Computed values

Crystal & Symmetry & Method & Remark & ΔE relative to I41/amd [meV/atom] \\
\hline
yttrium orthovanadate & P4/nbm & rSCAN & doubtful: it includes the strain energy of another functional's geometry & 73.12 \\
ScVO4 & Cmcm & TPSS & doubtful: it includes the strain energy of another functional's geometry & 7.61 \\